* monoclinic CuAuF$_5$ in C2/c, substitutional O on the F site (next to 1 Au), 1-in-20 replacement: r2SCAN+D3(BJ) net spin magnetisation per cell 5 Bohr magnetons, maximum spin magnetic moment on a single atom 0.908 Bohr magnetons
* grossite CaAl$_4$O$_7$, substitutional C on the O site (site 1 of 4), 1-in-28 replacement: DFT (r2SCAN) net spin magnetisation per cell 2 Bohr magnetons, maximum spin magnetic moment on a single atom 1.040 Bohr magnetons